DFT results

compound & case & method & remark & result \\
\hline
amorphous In-Ga-Zn-O (In:Ga:Zn = 1:4:1) & O atom (bonded to 3 In; 3.99 Å from the defect) at an O vacancy holding two H (charge +2; as one H on metal and a hydroxyl; the missing O was bonded to 2 Ga and 1 Zn; nearest metals Ga at 1.8 Å, Ga at 1.9 Å, Zn at 2.6 Å, Ga at 2.9 Å and Ga at 3.7 Å) & DFT (r2SCAN) & such values missed their lab check; a learned potential made the glass & electric quadrupole coupling constant C_Q of the O-17 nucleus 4.72 MHz; electric field gradient asymmetry parameter 0.79 \\
amorphous In-Ga-Zn-O (In:Ga:Zn = 1:2:1) & O atom (bonded to 1 In and 2 Ga; 3.95 Å from the defect) at an O vacancy with two H 2.2 and 4.7 Å away (charge +2; as one H on metal and a hydroxyl; the missing O was bonded to 2 In, 1 Ga and 1 Zn; the metals nearest to the vacant site are Zn at 2.0 Å, Ga at 2.1 Å, In at 2.5 Å, In at 2.9 Å and Ga at 3.2 Å) & HSE06 on r2SCAN geometries & such values missed their lab check; a learned potential made the glass & electric quadrupole coupling constant C_Q of the O-17 nucleus 5.02 MHz \\
amorphous In-Ga-Zn-O (In:Ga:Zn = 10:1:1) & O atom (bonded to 4 In; 3.97 Å from the defect) at interstitial H (charge -1; as a hydroxyl; nearest metals Ga at 2.5 Å, In at 2.7 Å, In at 2.9 Å, In at 2.9 Å and In at 2.9 Å) & LAK on r2SCAN geometries & such values missed their lab check; a learned potential made the glass; metals trap two of the electrons, and in HSE06 such forms are almost never as stable as charge +1; the sign means little, as η is near 1 & electric quadrupole coupling constant C_Q of the O-17 nucleus 2.21 MHz \\
amorphous In-Ga-Zn oxide (In:Ga:Zn = 2:1:3) & O atom (bonded to 2 In and 2 Zn; 3.34 Å from the defect) at an O vacancy holding two H (charge +2; as one H on metal and a hydroxyl; the missing O was bonded to 4 In; nearest metals In at 2.2 Å, In at 2.2 Å, In at 2.5 Å, Zn at 3.0 Å and In at 3.1 Å) & HSE06 on r2SCAN geometries & such values missed their lab check; a learned potential made the glass; includes a lasting rearrangement of the glass & electric quadrupole coupling constant C_Q of the O-17 nucleus 3.67 MHz \\
amorphous In-Ga-O with In:Ga = 1:2 & O atom (bonded to 3 Ga; 3.82 Å from the defect) at an O vacancy (charge 0; the missing O was bonded to 3 Ga; nearest metals Ga at 1.5 Å, In at 2.2 Å, Ga at 2.8 Å, Ga at 2.9 Å and Ga at 3.4 Å) & DFT (r2SCAN) & such values missed their lab check; a learned potential made the glass & electric quadrupole coupling constant C_Q of the O-17 nucleus 5.87 MHz; electric field gradient asymmetry parameter 0.47 \\
amorphous In-Ga-Zn-O (In:Ga:Zn = 1:1:2) & O atom (bonded to 2 Ga and 1 Zn; to 1 Ga and 2 Zn without the defect; 3.13 Å from the defect) at interstitial H (charge -1; as H on metal; nearest metals Ga at 1.6 Å, In at 2.2 Å, Zn at 2.6 Å, Zn at 2.7 Å and Ga at 3.6 Å) & LAK on r2SCAN geometries & such values missed their lab check; a learned potential made the glass; usually not the lowest form at this charge; includes a lasting rearrangement of the glass & electric quadrupole coupling constant C_Q of the O-17 nucleus 5.32 MHz \\
amorphous In-Ga-O with In:Ga = 3:1 & O atom (bonded to 4 In at 2.18 to 2.23 Å), defect-free, melt-quenched sample 7 & HSE06 on r2SCAN geometries & such values missed their lab check; a learned potential made the glass & electric quadrupole coupling constant C_Q of the O-17 nucleus 2.75 MHz \\
amorphous Ga-Zn-O with Ga:Zn = 2:1 & O atom (bonded to 2 Ga; 2.71 Å from the defect) at an O vacancy with one H 2.8 Å away (charge -1; as H on metal; the missing O was bonded to 2 Ga and 1 Zn; the metals nearest to the vacant site are Ga at 1.5 Å, Ga at 1.5 Å, Zn at 2.6 Å, Ga at 3.5 Å and Zn at 3.5 Å) & LAK on r2SCAN geometries & such values missed their lab check; a learned potential made the glass; metals trap two of the electrons & electric quadrupole coupling constant C_Q of the O-17 nucleus -5.02 MHz \\